rev-vdW-DF2//r²SCAN+rVV10 run on Cl/Ta(110) with 4.3 Cl atoms nm⁻² adsorbed on the originally clean surface, removal of one surface atom as TaCl3(g), 0.92 nm^2 surface supercell (remark: not checked against measurements; an upper bound) finished: removal energy (at the easiest site found, with any ligands taken from the surface) = 9.12 eV
rev-vdW-DF2//r²SCAN+rVV10 run on initially bare Si(111), with adatoms and rest atoms (2×2), after adsorbing 3.9 F per nm², removal of one surface atom as SiF(g), 1.53 nm² cell (remark: not checked against measurements; an upper bound) finished: removal energy (at the easiest site found, with any ligands taken from the surface) = 4.34 eV
RPBE//r²SCAN+rVV10 run on rearranged form of amorphous HfO2 with F, after adsorbing 6.7 HF per nm², removal of one surface atom as H2O(g), 1.20 nm² cell (remark: not checked against measurements; a rebuilt layer, which a real surface needn't reach; an upper bound; one patch of a glass that a learned potential made) finished: removal energy (at the easiest site found, with any ligands taken from the surface) = 0.44 eV
rev-vdW-DF2//r²SCAN+rVV10 run on diamond(111), with one H on each top C atom, after adsorbing 2.3 H per nm², removal of one surface atom as CH4(g), 0.88 nm^2 surface supercell (remark: not checked against measurements; a rebuilt layer, which a real surface needn't reach; an upper bound) finished: removal energy (at the easiest site found, with any ligands taken from the surface) = 3.15 eV
RPBE//r²SCAN+rVV10 run on Cl adsorbed on clean In₀.₅Ga₀.₅As(110), coverage 2.7 nm⁻², removal of one surface atom as InCl(g), 1.46 nm^2 surface supercell (remark: not checked against measurements; a rebuilt layer, which a real surface needn't reach; an upper bound; the alloy is an ordered stand-in) finished: removal energy (at the easiest site found, with any ligands taken from the surface) = 1.28 eV
rev-vdW-DF2//r²SCAN+rVV10 run on initially clean beta-Si₃N₄(10-10) after adsorption of 6.8 × 10¹⁴ HBr molecules/cm², removal of one surface atom as SiBr4(g), 1.32 nm^2 surface supercell (remark: not checked against measurements; a rebuilt layer, which a real surface needn't reach; an upper bound) finished: removal energy (at the easiest site found, with any ligands taken from the surface) = 1.91 eV
HSE06//r²SCAN+rVV10 run on Ge(100)-(2×1), with one Cl on each dimer atom, removal of one surface atom as GeCl(g), 1.28 nm² cell (remark: not checked against measurements; an upper bound) finished: removal energy (at the easiest site found, with any ligands taken from the surface) = 4.51 eV
RPBE//r²SCAN+rVV10 run on initially bare α-MoO3(010), after adsorbing 3.1 HBr per nm², removal of one surface atom as H2O(g), 1.29 nm² cell (remark: not checked against measurements; a rebuilt layer, which a real surface needn't reach; an upper bound; the slab may be too thin) finished: removal energy (at the easiest site found, with any ligands taken from the surface) = 0.47 eV
rev-vdW-DF2//r²SCAN+rVV10 run on O-covered buckled-dimer Si₀.₅Ge₀.₅(100)-p(2×2) (0.8 O per nm², starting from the bare surface), removal of one surface atom as Si(g), 1.23 nm^2 surface supercell (remark: not checked against measurements; a rebuilt layer, which a real surface needn't reach; an upper bound; one random arrangement of the alloy) finished: removal energy (at the easiest site found, with any ligands taken from the surface) = 4.96 eV
RPBE//r²SCAN+rVV10 run on O adsorbed on clean GaAs(110), coverage 8.9 nm⁻², removal of one surface atom as AsO(g), 1.35 nm^2 surface supercell (remark: not checked against measurements; a rebuilt layer, which a real surface needn't reach; an upper bound) finished: removal energy (at the easiest site found, with any ligands taken from the surface) = 3.43 eV
rev-vdW-DF2//r²SCAN+rVV10 run on Br adsorbed on clean InP(110), coverage 5.4 nm⁻², removal of one surface atom as InBr3(g), 1.47 nm^2 surface supercell (remark: not checked against measurements; a rebuilt layer, which a real surface needn't reach; an upper bound) finished: removal energy (at the easiest site found, with any ligands taken from the surface) = 2.75 eV
r²SCAN+rVV10 run on initially bare Pd(111), after adsorbing 7.6 F per nm², removal of one surface atom as PdF2(g), 0.79 nm² cell (remark: not checked against measurements; a rebuilt layer, which a real surface needn't reach; an upper bound; its electronic state is in doubt; r2SCAN+rVV10's magnetism here may be an artefact) finished: removal energy (at the easiest site found, with any ligands taken from the surface) = 3.98 eV